First-principles data

[DFT-PBEsol] V2MoGe2 (vanadium molybdenum germanide) in P4/mbm, no. 127: theoretical electronic band gap = 0.0 eV
[DFT-r2SCAN] ZrNiGeAs in P4/nmm, no. 129, Ni-site Co (CoNi), substitution level 1/8: unit-cell parameter a = 3.725 angstrom, unit-cell edge length c = 9.282 angstrom, avg. dopant–NN distance (8 neighbors) = 2.507 angstrom, change in average atomic volume = 0.008 %